Simulation summary

hexagonal AuYSi [P63mc] / DFT-PBEsol / density of states within about 0.2 eV of the Fermi level: 0.441 states/eV per atom / Drude plasma energy (mean over directions): 2.746 eV / Drude plasma energy (in the basal plane): 2.875 eV / Drude plasma energy (along c): 2.469 eV / resistivity times mean free path, ρλ (mean over directions): 30.15 10⁻¹⁶ Ω m² / resistivity times mean free path, ρλ (in the basal plane): 35.93 10⁻¹⁶ Ω m²